Simulation summary

Formula & Space group & Functional & E$_f$ [eV atom⁻¹] \\
\hline
BaPd$_4$BiAs$_2$ & P4/mmm & DFT-r2SCAN & -0.57 \\
TiNi$_{14}$Al & P4/mmm & DFT-r2SCAN & -0.19 \\
CuNiFeF6 & P42nm & r2SCAN+U & -2.22 \\
Cu$_3$B$_6$O$_{12}$·H$_2$O & Fdd2 & r2SCAN+U & -2.02 \\
BaSrPdIn & R3m & r2SCAN+rVV10 & -0.49 \\
Au$_8$Al$_2$Sn & C2/m & DFT-r2SCAN & -0.17 \\
Mg$_6$ZnIn$_2$ & P-62m & DFT-r2SCAN & -0.12 \\
Ti$_3$Ta$_4$Nb$_4$ & C2/m & DFT-r2SCAN & 0.03 \\
Y2RuPdGa4 & Amm2 & DFT-r2SCAN & -0.72 \\
AuICl$_6$ & P-1 & r2SCAN+rVV10 & -0.36 \\
CaAu$_{10}$Zn$_2$ & Fmmm & DFT-r2SCAN & -0.27 \\
Tl$_2$CeU$_2$Se$_6$ & C2/m & r2SCAN+rVV10 & -1.41 \\
FeNi$_2$P & Pnma & DFT-r2SCAN & -0.34 \\
ZnAl$_2$Te$_4$ & P-42m & r2SCAN+rVV10 & -0.55 \\
Cu2FeO4 & Imma & r2SCAN+U & -1.02 \\
C$_7$H$_{13}$CoN$_{12}$ & P-1 & r2SCAN+rVV10 & 0.04 \\